DFT results

With MACE-MPA-0 (machine-learned potential), we obtain for Mg3ZnO4 (space group Imm2) (+2% [100] uniaxial strain) an E(ε) − E(0) of 1.020 meV per atom and a uniaxial stress (tension positive) of 1.402 GPa. With DFT (PBEsol), we obtain for MoCo2 (space group Fd-3m) (+2.4% biaxial strain in the (001) plane) an average DOS within approximately ±0.2 eV of the Fermi level of 1.616 states/eV per atom, a spin polarization P close to the Fermi level of -29.13 %, a largest single-site spin moment (m_max) of 0.751 Bohr magnetons and a mean in-plane stress (negative in compression) of 9.839 GPa.